{"compound": "AlH(CH₃)₂* → Al(CH₃)₂* + H* on a NiAl(110) slab (Al/Ni-terminated) with a preadsorbed Cp coverage of 3.7 nm⁻²", "system": "simulation cell of 1.64 nm² in the surface plane", "method": "RPBE//rev-vdW-DF2", "remark": "the layer rearranges into a higher form than its reference, and a lower one may exist; the clean surface's cell may differ in width", "ΔETS relative to the clean surface (gas-phase reference for both) [eV]": 0.97}